4H-SiC (space group P63mc), Mg on Si's site next to interstitial C, on the quasi-cubic site of Si, net spin 1 μB at charge -1 and 0 μB at charge -2; DD-r2SCAN (remark: such barriers missed their lab check, and real ones can be far lower); classical barrier for electron capture at charge state -1 (configuration-coordinate diagram): 0.05 eV; Marcus barrier height for electron trapping at the defect with charge -1: 0.04 eV; nonradiative hole capture barrier in the Marcus approximation, charge state -2 before capture: 2.23 eV
Co (space group P63/mmc), in tension along [2-1-13], other stresses relaxed; PBEsol; volumetric strain at a tensile strain of 1%: 0.4 %; volumetric strain at a tensile strain of 2.5%: 1.1 %; volumetric strain at a tensile strain of 5%: 2.3 %; volumetric strain at a tensile strain of 7.5%: 3.3 %
cluster of 5 indium atoms on adsorbate-free CoSi$_{2}$(111) whose surface is a Si-Co-Si trilayer, most favorable stacked or standing-up configuration; r2SCAN+rVV10 (remark: the heaped form may be barely stable, or a saddle); min. d(In–In), intracluster: 2.93 Å; shortest adsorbate–Co(surface) distance: 2.71 Å; Q$_{Bader}$ of the cluster: 1.38 e; cluster-projected net spin moment, Hirshfeld scheme: 0.0 μ_B; cluster–support adhesion energy, E$_{adh}$ (gas-phase cluster fixed in the adsorbed geometry as reference, positive for binding): 8.98 eV
SiF$_{4}$ adsorbed on a silicon-terminated NbSi$_{2}$(10$\bar{1}$2) slab precovered with 5.2 chlorine atoms per nm², periodic surface cell of 1.53 square nanometres; r2SCAN+rVV10//rev-vdW-DF2 (remark: the same calculation in rev-vdW-DF2 missed its lab check on clean surfaces); adsorption energy E$_{ads}$ (negative = bound): -0.31 eV; adsorption energy relative to that on the clean surface (positive = destabilized): -0.04 eV
amorphous indium gallium zinc oxide with an atomic ratio of In:Ga:Zn = 2:3:1, Ga atom (neighbours O at 1.80, 1.85 and 1.93 Å; nearest metal In at 2.99 Å; 1.68 Å from the defect) with the most spin in its sphere at an O vacancy with one H 2.3 Å away (charge 0; as H on metal; the missing O was bonded to 2 In and 1 Ga; the metals nearest to the vacant site are Ga at 1.7 Å, In at 1.8 Å, In at 2.5 Å, Ga at 2.9 Å and Zn at 3.1 Å); HSE06 on r2SCAN geometries (remark: not checked against measurements; a learned potential made the glass; this method's Ga and In couplings were 30 to 70% too small in two measured radicals; the isotropic part lacks core polarization; this form is never the stable one in HSE06); isotropic hyperfine parameter for ⁶⁹Ga: 860 MHz; smallest-magnitude principal value of the ⁶⁹Ga hyperfine tensor: 816 MHz; intermediate-magnitude principal component of the gallium-69 hyperfine interaction: 818 MHz; largest-magnitude principal value of the ⁶⁹Ga hyperfine tensor: 945 MHz
amorphous indium gallium zinc oxide with an atomic ratio of In:Ga:Zn = 1:3:2, Ga atom (bonded to 4 O; 2.67 Å from the defect) at interstitial H (charge +1; as a hydroxyl; nearest metals Ga at 2.4 Å, Zn at 2.6 Å, Ga at 2.7 Å, Ga at 2.9 Å and Zn at 3.0 Å); r2SCAN (remark: not checked against measurements; a learned potential made the glass; without the cell's charged background, about 0.2 eV higher per unit of positive charge; with the core hole its sign may differ); initial-state Ga 1s binding energy relative to the average for gallium in the defect-free film: 0.39 eV; defect-induced initial-state shift in the Ga 1s binding energy of the same atom: 0.12 eV
a bilayer of SnSSe (Se-Sn-S from the bottom) on SnSe2 midway between AbC AbC and AbC BcA stacking, sites lettered from the bottom, anions in capitals, strained to a common lattice; HSE06-D3(BJ) on r2SCAN+rVV10 geometries (remark: not checked against measurements; sensitive to the layer spacing, which this method didn't relax); ΔE relative to AbC AbC stacking: 36.15 meV per unit cell
Si-site vacancy in the interface region of SiO$_{2}$ on a 4H-SiC(11$\bar{2}$0) substrate, 3-C, 1-O bonded site in 4H-SiC, 0.7 Å from interface 1; HSE06 (remark: one site in one model; the defect moves or rebonds away from this site; includes a wider rearrangement of the stack; its rebonding leaves an atom further out short of a bond; this method missed its lab check; includes rebonding); ΔQ = (Σ m$_{i}$ ΔR_i²)^½ between charge states +1 and -1: 12.6 amu^½ Å
ordered Hf$_{0.5}$Zr$_{0.5}$O$_{2}$ (space group P2$_{1}$), tantalum on the zirconium site (Ta$_{Zr}$), alloy with ordered site occupancies; HSE06 (remark: spin-orbit coupling matters here, and is left out; less sure for a partly filled d or f shell; the host's gap may be too narrow; this method missed its lab check); (1−/3−) level relative to the valence band maximum: 5.20 eV; (1−/3−) level's depth below the conduction band minimum: 0.54 eV
H interstitial close to the Si(001)/Al$_{2}$O$_{3}$ interface, 7.9 Å into the Si from interface 2, the lower (001) face of Si against Al2O3, bonded to 2 Si at charge +1, bonded to 1 Si at charge -1, Fermi level at the VBM of Si, against H2 molecules; HISS (remark: one site in one model; its depth differs with its charge; not checked against measurements); defect formation energy E$_{f}$ for q = +1: 0.71 eV
(010)-oriented YF$_{3}$ surface, reaction Y* + 3 F* + 3 HCOOH(g) → Y vacancy + Y(HCOO)3(g) + 3 HF(g) at a top Y atom (originally bonded to 8 F), in-plane supercell area: 1.66 nm2; RPBE//r2SCAN+rVV10 (remark: r2SCAN+rVV10 missed its lab check on which materials etch); ΔE$_{rxn}$ per atom removed (overall reaction): 3.44 eV
amorphous Ga-Zn oxide (Ga:Zn = 2:1), O atom (bonded to 3 Ga; 3.99 Å from the defect) at interstitial H (charge -1; as H on metal; nearest metals Zn at 1.7 Å, Zn at 1.7 Å, Ga at 2.5 Å, Ga at 3.1 Å and Ga at 3.3 Å); LAK on r2SCAN geometries (remark: such values missed their lab check; a learned potential made the glass; usually not the lowest form at this charge; includes a lasting rearrangement of the glass); NQCC C_Q for ¹⁷O: 4.73 MHz
α-quartz SiO$_{2}$(0001) with a silanol number of 9.7 OH/nm² (all geminal), etch step (*O)SiF3 + FNO(g) → *ONO + SiF4(g) (FNO breaking the last Si-O back bond; once the site has reacted with 1 HF), lateral cell size: 1.44 nm²; HSE06-D3(BJ)//r2SCAN+rVV10 with a CCSD(T) cluster correction (remark: r2SCAN+rVV10 missed its lab check on barriers; a lower path may exist); ΔE‡ from an intermediate: 1.10 eV; ΔE$_{TS}$ vs. isolated reactants: 0.78 eV; ΔE‡_rev (adsorbed products → TS): 0.92 eV; max(E$_{later}$ − E$_{earlier}$) over all pairs of states on the reaction pathway, desorption included: 1.10 eV
gaseous Ru(SiH2Cl)Cl3; PW6B95-D3(BJ)//ωB97X-D3(BJ); energy of the singlet state with respect to the triplet state: 8.6 kJ/mol
SnSSe/ZrS$_{2}$ van der Waals bilayer midway between AbC AbC and AbC BcA stacking, upper SnSSe layer with Se facing ZrS$_{2}$, S facing vacuum and Sn in between, site order bottom to top, uppercase = anion, coherently strained layers; HSE06-D3(BJ) on r2SCAN+rVV10 geometries (remark: not checked against measurements); electrostatic potential jump from the vacuum below to the vacuum above: -308.7 mV
0.5 ML O(3-fold hollow)/Mo(110)-(2×1), surface Mo atom (bonded to O and 10 Mo, and to Cl of the adsorbate; 1.1 Å below the adsorbate-free surface's top heavy atom; one of 3 alike) beside intact adsorbed WCl5, adsorbate coverage of 0.89 per nm²; RPBE ΔSCF on r2SCAN+rVV10 geometries (remark: its lab check passed, but had no case like this; partly dissociated, with a bond stretched by over 18%; at best metastable, as a reacted form is lower); E$_{B}$(Mo 3d5/2) (E$_{F}$ = 0, calibrated to one experimental line): 228.04 eV; E$_{B}$(Mo 3d5/2) − E$_{B}$(substrate Mo 3d5/2): 0.15 eV
tin sulfide (SnS$_{2}$) (space group P$\bar{3}$m1), 1T, shear along [1$\bar{1}$00] on (0001), with the other stress components fully relaxed; rev-vdW-DF2 (remark: the same calculation in r2SCAN+rVV10 missed its lab check; the indices depend on the axes' setting, which may be turned 180° about c from the usual one); ideal shear strength (first maximum of the true stress): 0.43 GPa
pristine ($\bar{1}$11) facet of m-ZrO$_{2}$, surface Zr atom (bonded to 6 O, and to N of the adsorbate; 0.9 Å below the adsorbate-free surface's top heavy atom; one of 2 alike) beside intact adsorbed Sn(NMe2)4, adsorbate coverage of 0.75 per nm²; PBEsol ΔSCF on r2SCAN+rVV10 geometries (remark: its lab check passed, but had no case like this; less sure, as electrons probably drifted into a level that the hole pulls down; less sure for a transition metal in a compound); E$_{B}$(Zr 3d5/2) − E$_{B}$(substrate Zr 3d5/2): -0.29 eV
rocksalt-structured Al$_{0.67}$Sc$_{0.33}$N with 4.17% of its cation sites taken by Mg and 4.17% by Ti, fully relaxed, single Al$_{28}$Sc$_{16}$Ti$_{2}$Mg$_{2}$N$_{48}$ SQS; r2SCAN+rVV10; average Bader charge per Al atom: 2.52 e; average Bader charge per Sc atom: 1.89 e; average Bader charge per Mg atom: 1.71 e; average Bader charge per Ti atom: 2.10 e; average Bader charge per N atom: -2.26 e
monoclinic Ga$_{2}$O$_{3}$, iron-lithium pair (Fe$_{Ga}$–Li$_{Ga}$), charge 0, spin 5/2, on the Ga site with 4 O at a mean 1.84 Å and the Ga site with 6 O at a mean 2.00 Å, about C1 symmetry, nucleus: Ga with 6 O at 1.93 to 2.07 Å, 4.68 Å from the atom with the most spin; DD-PBE0 on HSE06 geometries; nuclear quadrupole coupling constant (NQCC) of gallium-69: 12.8 MHz; local spin population from Voronoi analysis: -0.007 electrons
Sb_6 on bare Ge(100)-p(2×2) with tilted (buckled) dimers, putative global minimum, unreacted with the surface; r2SCAN+rVV10 (remark: this method missed its lab check); cluster binding energy per atom with respect to atoms in vacuum (> 0 if bound): 3.23 eV; reaction energy for dissociation into adsorbed fragments of 4 and 2 atoms: -0.01 eV; reaction energy for dissociation into adsorbed fragments of 3 and 3 atoms: 1.13 eV
amorphous indium gallium oxide with an atomic In:Ga ratio of 2:1, O atom (bonded to 3 In and 1 Ga at 1.98 to 2.19 Å), quenched sample no. 5, free of defects; HSE06 on r2SCAN geometries (remark: such values missed their lab check; a learned potential made the glass); NQCC C_Q for ¹⁷O: -2.18 MHz
am-In$_{2}$O$_{3}$, O atom (bonded to 4 In; 3.51 Å from the defect) at an O vacancy holding two H (charge +2; as one H on metal and a hydroxyl; the missing O was bonded to 4 In; nearest metals In at 2.0 Å, In at 2.3 Å, In at 2.4 Å, In at 2.9 Å and In at 4.0 Å); LAK on r2SCAN geometries (remark: such values missed their lab check; a learned potential made the glass); NQCC C_Q for ¹⁷O: 2.08 MHz
single-electron reduction of neutral [WO$_{2}$F$_{2}$(H$_{2}$O)$_{2}$] to [WOF$_{2}$(OH)$_{2}$]⁻ with dissociation of H$_{2}$O (aq); PBE0-D3(BJ)/SMD//B3LYP-D4 with 12 explicit outer waters (remark: the method's mean absolute error on like measurements is 0.19 V); standard potential E° vs. SHE: -0.66 V